Computed values

## Al4TaTi (Cmcm), (010) facet, 18.2 Å thick film
WC results
remark: doubtful: it includes the strain energy of another functional's geometry
surface energy: 1.98 J/m²

## Fe4NbHf5 (P4/mmm), (110) facet, 8.8 Å thick film
PET-OMat-S (machine-learned potential) results
surface energy: 1.94 J/m²

## ordered In0.2Ga0.8As (I-4m2), (100) facet, 8.1 Å thick film
r2SCAN results
surface energy: 0.66 J/m²

## AlMnSi (P4/nmm), (001) facet, 11.4 Å thick film
r2SCAN results
remark: doubtful: it includes the strain energy of another functional's geometry
surface energy: 1.66 J/m²

## potassium hexafluoroantimonate (KSbF6) (Fm-3m), (001) facet, 13.6 Å thick film
LDA results
remark: doubtful: it includes the strain energy of another functional's geometry
surface energy: 0.11 J/m²

## Al2Zn3Pd2 (C2/m), (100) facet, 8.7 Å thick film
BLYP results
remark: doubtful: it includes the strain energy of another functional's geometry
surface energy: 0.57 J/m²

## D024 Pt3Zr, (0001) facet, 11.5 Å thick film
r²SCAN+D3(BJ)+SOC results
remark: doubtful: it includes the strain energy of another functional's geometry
surface energy: 2.52 J/m²

## wurtzite cadmium oxide (P63mc), (11-20) facet, 14.5 Å thick film
BLYP results
remark: doubtful: it includes the strain energy of another functional's geometry
surface energy: 0.70 J/m²
experiment: CdO (Fm-3m): mean surface energy = 0.5 J/m² (rough surface enthalpy from heat of dissolution of powder, heat of solution calorimetry)

## MoTi3C4 (C2/m), (010) facet, 6.1 Å thick film
PBEsol results
surface energy: 3.60 J/m²

## CaSn2S3 (I4/mmm), (110) surface, 11.4 Å film
r2SCAN results
remark: doubtful: the reference from which the result counts may be unsound
surface energy: 0.09 J/m²

## AuO (P21/c), (110) facet, 7.8 Å thick film
HISS results
remark: doubtful: it includes the strain energy of another functional's geometry
surface energy: 1.35 J/m²

## Cu2AgPSe4 (I-42m), (100) facet, 5.7 Å thick film
PBEsol results
surface energy: 0.44 J/m²